Calculated properties

Compound & Symmetry & System & Method & Remark & Result \\
\hline
AlGa$_7$P$_8$ & F$\bar{4}$3m & gallium-on-aluminum antisite, at the chemical potential limit most favorable to the defect & r2SCAN with HSE06 band edges & - & formation energy with Fermi level at valence band top (charge 0) -0.01 eV \\
YAl2 & Fd-3m & (100) surface, ending in half a plane of Y over 2 Al & r2SCAN meta-GGA & - & tensile surface stress averaged over directions 1.1 N/m \\
AlN & P63mc & Ca migration by the interstitial mechanism, wurtzite, charge +2 & HSE06 hybrid DFT & - & migration barrier (within the (0 0 1) plane) 0.74 eV \\
(001)-oriented Cu$_4$Gd$_4$Rb$_2$S$_9$ surface & C2/m & Cu termination above S, from the bulk band edges & r2SCAN meta-GGA & - & electron affinity 3.68 eV \\
Ti$_2$Ir$_2$BiAs & Pm & N replacing As (NAs), 1a position with (x, y, z) = (0.99, 0, 0.51) & r2SCAN with HSE06 band edges & further charges may be stable & zero phonon line (hole capture at charge -3) 0.77 eV; relaxation energy (hole capture at charge -3) 0.10 eV; mean phonon energy (hole capture at charge -3) 26 meV; lower bound on the Huang Rhys factor (hole capture at charge -3) 3.7; classical barrier to nonradiative capture (hole capture at charge -3) 1.20 eV; emission peak if radiative (hole capture at charge -3) 0.68 eV \\
In(SeO$_3$)(OH) & P$\bar{1}$ & Ni replacing In (NiIn), atomic position 2i: 0.11, 0.02, 0.19 & HSE06 hybrid DFT & - & transition level above valence band (+1/0) 0.39 eV; transition level below conduction band (+1/0) 4.77 eV; transition level above valence band (0/-1) 1.17 eV; transition level below conduction band (0/-1) 4.00 eV \\
(001)-oriented Ga$_{10}$PdBa$_2$ surface & I4/mmm & half a plane of Ba termination above Ga & r2SCAN meta-GGA & - & work function 2.08 eV \\
cubic Sc$_2$O$_3$ & Ia$\bar{3}$ & pair made of a nitrogen-for-oxygen substitution and a vacancy on the oxygen sublattice & HSE06 hybrid DFT & N_O–v_O(+6) may not be converged & metastable transition level above valence band (+6/+5) 1.06 eV; metastable transition level below conduction band (+6/+5) 4.64 eV \\
(010)-oriented CrInBi$_2$O$_6$ surface & P2$_1$/c & O termination above O and BiO & r2SCAN+U & - & moment within spheres of topmost atoms (Cr) 2.33 μB \\
Ga$_4$CdP$_4$S & R3m & vacancy on the gallium sublattice, at (0, 0, 0.59), Wyckoff 3a & r2SCAN with HSE06 band edges & further charges may be stable & unpaired electrons (charge +1) 0.00; unpaired electrons (charge 0) 1; unpaired electrons (charge -1) 2; unpaired electrons (charge -2) 1; unpaired electrons (charge -3) 0.00 \\
MgZn2Se3 & Cc & Li on Mg's site & r2SCAN with HSE06 band edges & further charges may be stable & transition level above valence band (0/-1) 0.50 eV; transition level below conduction band (0/-1) 2.28 eV \\
Cd7ZnTe8 & F-43m & interstitial H, in the growth that favours it most & r2SCAN+rVV10 with HSE06 band edges & - & formation energy with Fermi level in mid gap 1.84 eV \\
(001)-oriented VSrHTeO$_6$ surface & P2$_1$/c & H termination above O (out of TeO), O, O, Te (out of TeO) and VO & r2SCAN meta-GGA & - & surface energy 0.43 J/m2 \\
In$_2$Bi$_2$Se$_5$ & P$\bar{3}$m1 & - & r2SCAN+rVV10 & - & layer thickness between outermost nuclei 13.59 Å; layer strain when freed -0.2 %; layer spacing in the crystal 16.33 Å; shortest contact between layers 3.65 Å \\
TiO2 & - & Fe migration by the interstitial mechanism, rutile, charge +3, unpaired electrons: 3 & r2SCAN meta-GGA & The test that the top is a first-order saddle didn't settle; If the spin changes on the way, to 5 unpaired electrons, the barrier in r2SCAN could be as low as 0.20 eV; In HSE06 the form with 5 unpaired electrons is 0.30 eV lower, and its own barrier is 0.24 eV; this method missed its lab check & migration barrier (along [0 0 1]) 0.79 eV \\
BaZr$_x$Sn$_{1-x}$O$_3$ (x = 0.619) & Pm$\bar{3}$m & random alloy & r2SCAN meta-GGA & - & volume 14.6 Å³/atom \\